Q: What does r²SCAN+rVV10 give for a Hf atom (in C2H7HfO3; bonded to 3 O, and to 2 O of the surface) of the adsorbed product of the step O-Hf(OMe)3* + H2O → O-Hf(OH)(OMe)2* + MeOH (earlier: Hf(OMe)4 monomer binds at O-H and loses OMe as MeOH) on hydroxylated monoclinic HfO2(-111) surface (2.3 terminal OH/nm², 2.3 bridging OH/nm²) (adsorbed at an areal density of 0.76/nm²) (remark: the product may have lower forms)?
A: The shortest Hf–O bond length is 1.94 Å, the Hf-O bond length (max) is 2.06 Å, the shortest Hf–O bond length to the surface is 1.92 Å, the longest Hf–O(surf) bond length is 2.12 Å and the height z (z = 0 at the top heavy atom of the adsorbate-free surface) is 0.8 Å.